hexagonal disilver oxide | PBEsol+SOC | average DOS within approximately ±0.2 eV of the Fermi level 0.615 states/eV per atom | Fermi velocity averaged over the Fermi surface 3.906 10⁵ m/s
VNb4N5 in I4/mmm, #139 | DFT (r2SCAN) | average DOS within approximately ±0.2 eV of the Fermi level 0.465 states/eV per atom | spin polarization ratio near the Fermi energy 18.59 % | maximum local spin moment 1.457 Bohr magnetons
ordered Hf0.6Ti0.4N in R-3m, #166, -2.25% equibiaxial strain in (0001) | DFT-PBEsol | average DOS within approximately ±0.2 eV of the Fermi level 0.331 states/eV per atom | total energy per atom referenced to zero strain 17.93 meV per atom | average in-plane normal stress (+ tensile, − compressive) -12.18 GPa
rock-salt HfC in Fm-3m, -3% uniaxial strain along [001] | DFT-PBE | average DOS within approximately ±0.2 eV of the Fermi level 0.138 states/eV per atom | total energy per atom referenced to zero strain 19.27 meV per atom | σ (uniaxial, tension positive) -16.80 GPa
Ge7C in P3m1, #156 | DFT-PBE | average DOS within approximately ±0.2 eV of the Fermi level 0.072 states/eV per atom
TaHfSi2 in Pmmm, #47 | LAK | average DOS within approximately ±0.2 eV of the Fermi level 0.450 states/eV per atom | Fermi velocity averaged over the Fermi surface 6.460 10⁵ m/s
PdCo2Ni in P21/m, +1% biaxial strain in the (100) plane | DFT-PBEsol | average DOS within approximately ±0.2 eV of the Fermi level 0.996 states/eV per atom | spin polarization ratio near the Fermi energy -68.61 % | maximum local spin moment 1.748 Bohr magnetons | total energy per atom referenced to zero strain 2.807 meV per atom | average in-plane normal stress (+ tensile, − compressive) 3.933 GPa
AgPtCoRu in Pmmm, #47, at 4.5 GPa | DFT (r2SCAN) | average DOS within approximately ±0.2 eV of the Fermi level 0.752 states/eV per atom | Fermi velocity averaged over the Fermi surface 3.885 10⁵ m/s | spin polarization ratio near the Fermi energy -57.23 % | maximum local spin moment 2.216 Bohr magnetons
GeCSi6 in Cm | optB88-vdW | average DOS within approximately ±0.2 eV of the Fermi level 0.085 states/eV per atom
FeGe2SeTe2 in P3m1, #156 | DFT (r2SCAN) (remark: not the ground state) | average DOS within approximately ±0.2 eV of the Fermi level 0.703 states/eV per atom | spin polarization ratio near the Fermi energy -76.69 % | maximum local spin moment 3.295 Bohr magnetons
γ-titanium monohydride in P42/mmc, #131, +3% (001) biaxial strain, out-of-plane dimension fixed | DFT-PBE | average DOS within approximately ±0.2 eV of the Fermi level 0.629 states/eV per atom | Fermi velocity averaged over the Fermi surface 2.356 10⁵ m/s | total energy per atom referenced to zero strain 13.97 meV per atom | average in-plane normal stress (+ tensile, − compressive) 7.228 GPa
ordered InP0.75As0.25 in R-3m, #166, -1.6% equibiaxial strain in (10-10) | DFT-PBEsol | average DOS within approximately ±0.2 eV of the Fermi level 0.481 states/eV per atom | total energy per atom referenced to zero strain 4.355 meV per atom | average in-plane normal stress (+ tensile, − compressive) -2.191 GPa
ordered Zr0.75Ti0.25N in R-3m, #166, +5.4% shear deformation between [1-100] and [0001] | DFT-PBE | average DOS within approximately ±0.2 eV of the Fermi level 0.361 states/eV per atom | total energy per atom referenced to zero strain 18.58 meV per atom | shear stress τ 9.471 GPa
CuMg2GeO4 in Cm, #8 | DFT-PBE | average DOS within approximately ±0.2 eV of the Fermi level 0.338 states/eV per atom
Cu3PSb in Pmm2, #25 | PBE+D3(BJ) | average DOS within approximately ±0.2 eV of the Fermi level 0.342 states/eV per atom
PtFe6Mn in P4/mmm, #123, +1% [110] uniaxial strain | DFT-PBE | average DOS within approximately ±0.2 eV of the Fermi level 1.072 states/eV per atom | spin polarization ratio near the Fermi energy 16.04 % | maximum local spin moment 2.407 Bohr magnetons
CrPCl in P-6m2, #187, at 4 GPa | DFT (LDA) | average DOS within approximately ±0.2 eV of the Fermi level 0.839 states/eV per atom | spin polarization ratio near the Fermi energy 47.79 % | maximum local spin moment 3.621 Bohr magnetons
PtAuNi2Si2 in P3m1, -1% biaxial strain in the (0001) plane | DFT-PBE | average DOS within approximately ±0.2 eV of the Fermi level 0.376 states/eV per atom
Al2Ga in P-3m1, #164, +1.2% equibiaxial strain in (0001) | BLYP | average DOS within approximately ±0.2 eV of the Fermi level 0.399 states/eV per atom | Fermi velocity averaged over the Fermi surface 13.35 10⁵ m/s | total energy per atom referenced to zero strain 1.106 meV per atom | average in-plane normal stress (+ tensile, − compressive) 0.316 GPa
ZrSeTe, ultrathin sheet, uniaxially strained in-plane by +1.6%, normal to a shortest lattice vector | PBE+SOC | average DOS within approximately ±0.2 eV of the Fermi level 0.247 states/eV per atom
Fe2BaPAs in I4mm, #107, +3% (110) biaxial strain, out-of-plane dimension fixed | SCAN | average DOS within approximately ±0.2 eV of the Fermi level 0.558 states/eV per atom | total energy per atom referenced to zero strain 20.73 meV per atom | average in-plane normal stress (+ tensile, − compressive) 5.763 GPa
orthorhombic nickel monogermanide in Pnma, #62, +1.12% shear deformation between [001] and [010] | SCAN (remark: doubtful: the k-mesh, or the interpolation on it, may be too coarse) | average DOS within approximately ±0.2 eV of the Fermi level 0.285 states/eV per atom
NiPtZr2 in P4/mmm, #123 | DFT (r2SCAN) | average DOS within approximately ±0.2 eV of the Fermi level 1.038 states/eV per atom | Fermi velocity averaged over the Fermi surface 4.212 10⁵ m/s
W2NbS6, ultrathin sheet, uniaxial strain ε_xx = -2.4%, x ∥ shortest lattice vector | DFT-PBE | average DOS within approximately ±0.2 eV of the Fermi level 0.383 states/eV per atom | total energy per atom referenced to zero strain 7.595 meV per atom | 2D uniaxial stress σ (positive in tension) -3.299 N/m